Calculated properties

Compound	Case	Theory	Remark	Result
thermal ALD of MoSi2 on Mo/Si-terminated tetragonal MoSi2(110) from MoH2Cp2, then SiH4, then H2	doses: 10 Pa for 2 s then 100 Pa for 10 s then 100 Pa for 10 s, with 5 s purges	a mean-field microkinetic model on r2SCAN+rVV10//rev-vdW-DF2 (worse than guessing on published processes)	this model missed its lab check; the precursor already loosens a ligand as it lands; the model has no sink for the precursor's carbon, so any that stays limits growth; no growth of MoSi2, with solid SiC favoured; that may be false, as this functional puts deposition too far uphill	net per-cycle Mo growth at 200 °C 0.00 atoms/nm²; net per-cycle Si growth at 200 °C 0.00 atoms/nm²; net per-cycle Mo growth at 300 °C 0.00 atoms/nm²; net per-cycle Si growth at 300 °C 0.00 atoms/nm²
MoO$_2$Cl$_2$/N$_2$H$_4$ thermal ALD process for Mo on Mo(111)	doses: 10 Pa for 2 s then 100 Pa for 10 s, with 5 s purges	a mean-field microkinetic model on r2SCAN+rVV10//rev-vdW-DF2 (worse than guessing on published processes)	this model missed its lab check; a real surface may go on oxidising; saturation is unsure, as dense layers rebuild the surface; no growth of Mo, with solid MoO2 favoured; that may be false, as this functional puts deposition too far uphill	net per-cycle Mo growth at 200 °C 0.00 atoms/nm²; net per-cycle Mo growth at 400 °C 0.012 atoms/nm²